GaInO3 II was studied in r2SCAN meta-GGA, where its per-axis rms displacement of In atoms from equilibrium at 298 K equals 0.067 Å, its per-axis rms displacement of Ga atoms from equilibrium at 298 K equals 0.060 Å and its per-axis rms displacement of O atoms from equilibrium at 298 K equals 0.072 Å. Mg2MoN4Zn (I-42m) was studied in r2SCAN meta-GGA, where its per-axis rms displacement of Mg atoms from equilibrium at 298 K equals 0.076 Å, its per-axis rms displacement of Zn atoms from equilibrium at 298 K equals 0.081 Å, its per-axis rms displacement of Mo atoms from equilibrium at 298 K equals 0.057 Å and its per-axis rms displacement of N atoms from equilibrium at 298 K equals 0.074 Å. Within r2SCAN meta-GGA, La2Mn2O3Se2 (I4/mmm) is found to have a per-axis rms displacement of La atoms from equilibrium at 298 K of 0.079 Å, a per-axis rms displacement of Mn atoms from equilibrium at 298 K of 0.117 Å, a per-axis rms displacement of O atoms from equilibrium at 298 K of 0.104 Å and a per-axis rms displacement of Se atoms from equilibrium at 298 K of 0.095 Å. Within r2SCAN meta-GGA, MgO6Y2Zr (P21/c) is found to have a per-axis rms displacement of Y atoms from equilibrium at 298 K of 0.073 Å, a per-axis rms displacement of Mg atoms from equilibrium at 298 K of 0.071 Å, a per-axis rms displacement of Zr atoms from equilibrium at 298 K of 0.062 Å and a per-axis rms displacement of O atoms from equilibrium at 298 K of 0.081 Å. Within r²SCAN+rVV10, Hf3Te2 (I4/mmm) is found to have a per-axis rms displacement of Hf atoms from equilibrium at 298 K of 0.075 Å and a per-axis rms displacement of Te atoms from equilibrium at 298 K of 0.079 Å. B2K2Se7 (C2/c) was studied in r²SCAN+rVV10, where its per-axis rms displacement of K atoms from equilibrium at 298 K equals 0.170 Å, its per-axis rms displacement of B atoms from equilibrium at 298 K equals 0.127 Å and its per-axis rms displacement of Se atoms from equilibrium at 298 K equals 0.137 Å. NOSe2Y3 (C2/m) was studied in r2SCAN meta-GGA, where its per-axis rms displacement of Y atoms from equilibrium at 298 K equals 0.073 Å, its per-axis rms displacement of O atoms from equilibrium at 298 K equals 0.079 Å, its per-axis rms displacement of N atoms from equilibrium at 298 K equals 0.079 Å and its per-axis rms displacement of Se atoms from equilibrium at 298 K equals 0.090 Å. Within r²SCAN+rVV10, PSe (P21/c) is found to have a per-axis rms displacement of P atoms from equilibrium at 298 K of 0.163 Å and a per-axis rms displacement of Se atoms from equilibrium at 298 K of 0.172 Å. In5LaRh (P4/mmm) was studied in r2SCAN meta-GGA, where its per-axis rms displacement of La atoms from equilibrium at 298 K equals 0.075 Å, its per-axis rms displacement of Rh atoms from equilibrium at 298 K equals 0.082 Å and its per-axis rms displacement of In atoms from equilibrium at 298 K equals 0.101 Å. AlPSi (P3m1) was studied in r2SCAN meta-GGA, where its per-axis rms displacement of Al atoms from equilibrium at 298 K equals 0.084 Å, its per-axis rms displacement of Si atoms from equilibrium at 298 K equals 0.078 Å and its per-axis rms displacement of P atoms from equilibrium at 298 K equals 0.079 Å. S3Ta (C2/m) was studied in r²SCAN+rVV10, where its per-axis rms displacement of Ta atoms from equilibrium at 298 K equals 0.076 Å and its per-axis rms displacement of S atoms from equilibrium at 298 K equals 0.089 Å. CaLaGa3S7 (P21) was studied in r2SCAN meta-GGA, where its per-axis rms displacement of Ca atoms from equilibrium at 298 K equals 0.156 Å, its per-axis rms displacement of La atoms from equilibrium at 298 K equals 0.105 Å, its per-axis rms displacement of Ga atoms from equilibrium at 298 K equals 0.100 Å and its per-axis rms displacement of S atoms from equilibrium at 298 K equals 0.119 Å. As2NiO4 (P42/mbc) was studied in r²SCAN+U, where its per-axis rms displacement of Ni atoms from equilibrium at 298 K equals 0.079 Å, its per-axis rms displacement of As atoms from equilibrium at 298 K equals 0.086 Å and its per-axis rms displacement of O atoms from equilibrium at 298 K equals 0.100 Å. Within r²SCAN+U, double perovskite MnO6Sr2U is found to have a per-axis rms displacement of Sr atoms from equilibrium at 298 K of 0.090 Å, a per-axis rms displacement of Mn atoms from equilibrium at 298 K of 0.076 Å, a per-axis rms displacement of U atoms from equilibrium at 298 K of 0.061 Å and a per-axis rms displacement of O atoms from equilibrium at 298 K of 0.098 Å. Within r2SCAN meta-GGA, BaPdSn3 (I4mm) is found to have a per-axis rms displacement of Ba atoms from equilibrium at 298 K of 0.106 Å, a per-axis rms displacement of Pd atoms from equilibrium at 298 K of 0.097 Å and a per-axis rms displacement of Sn atoms from equilibrium at 298 K of 0.100 Å. Within r²SCAN+rVV10, In4Se3 (Pnnm) is found to have a per-axis rms displacement of In atoms from equilibrium at 298 K of 0.143 Å and a per-axis rms displacement of Se atoms from equilibrium at 298 K of 0.123 Å.